PET-MAD-S 1.6 (machine-learned potential) predicts that HfTi₂Ga in P4/mmm, No. 123 has a formation energy of -0.31 eV/atom.

PBEsol gives Ta₂HfSiC₄ in P3m1, No. 156 a formation energy of -0.02 eV/atom.

LDA gives CaBiAlO4 in C2/m (remark: doubtful: it includes the strain energy of another functional's geometry) a formation energy of -2.52 eV/atom.

PBEsol predicts that ordered Hg₀.₂Zn₀.₈Te in P3m1, No. 156 has a formation energy of -0.33 eV/atom.

WC predicts that pyrochlore indium germanate (remark: doubtful: it includes the strain energy of another functional's geometry) has a formation energy of -1.70 eV/atom.

LDA predicts that ScLa₂ in I4/mmm, No. 139 has a formation energy of 0.07 eV/atom.

PET-OMAD-S (machine-learned potential) gives LaGe5 in Immm a formation energy of -0.34 eV/atom.

PBEsol gives Sr₂AgO₂I in R3̄m, No. 166 a formation energy of -1.96 eV/atom.

PET-MAD-S 1.6 (machine-learned potential) gives NaKTa₂S₄ in P3̄m1, No. 164 a formation energy of -1.39 eV/atom.

HSE06 gives In3AlAsSb3 in P3m1 a formation energy of -0.24 eV/atom.

PBEsol predicts that CaInAlSe₄ in I4̄, No. 82 has a formation energy of -1.01 eV/atom.

MACE-MPA-0 (machine-learned potential) gives ordered PbSe₀.₇₅Te₀.₂₅ in Imm2, No. 44 (remark: doubtful: it relaxed to a cell whose proportions differ from the given one's by over 8%) a formation energy of -0.44 eV/atom.